Simulation summary

compound & symmetry & case & theory & remark & result \\
\hline
WC & P-6m2 & F trapped at a vacancy of C, F next to 6 W and 8 C & RPBE on rescaled r²SCAN geometries & not checked against measurements & binding energy E$_{b}$ between the vacancy and the F interstitial (zero-point vibrations omitted, positive if binding is favourable) 4.24 eV; vacancy trap binding energy for the fluorine interstitial (attraction positive, r2SCAN ZPVE included) 4.30 eV \\
ZrSi2 & Cmcm & F trapped at a vacancy of Zr, F next to 1 Si, host Si displaced off the lattice sites & r²SCAN+rVV10 on rescaled r²SCAN geometries & not checked against measurements & binding energy E$_{b}$ between the vacancy and the F interstitial (zero-point vibrations omitted, positive if binding is favourable) 1.31 eV; vacancy trap binding energy for the fluorine interstitial (attraction positive, r2SCAN ZPVE included) 1.32 eV \\
RuO$_{2}$ (ruthenia) & P4$_{2}$/mnm & fluorine trapped by the oxygen vacancy, F coordinated by 3 Ru and 1 O & r²SCAN & not checked against measurements; run without spin, though r2SCAN would give the crystal moments & binding energy E$_{b}$ between the vacancy and the F interstitial (zero-point vibrations omitted, positive if binding is favourable) 6.49 eV; E$_{b}$ of interstitial F to the vacancy (with ZPE, E$_{b}$ > 0 for attraction) 6.49 eV \\
Ti$_{2}$AlC & P6$_{3}$/mmc & fluorine trapped by the titanium vacancy, F adjacent to 3 Ti, after one Al hops from its regular site into the Ti vacancy & r²SCAN & not checked against measurements; the lone vacancy reconstructs, with one Al atom moved from its own site to a site of Ti & binding energy E$_{b}$ between the vacancy and the F interstitial (zero-point vibrations omitted, positive if binding is favourable) 1.91 eV; E$_{b}$ of interstitial F to the vacancy (with ZPE, E$_{b}$ > 0 for attraction) 1.89 eV \\